Computed values

PET-OMAD-S (machine-learned potential) predicts that ordered In0.75Al0.25As [Amm2] has a V/N of 26.8 Å³/atom.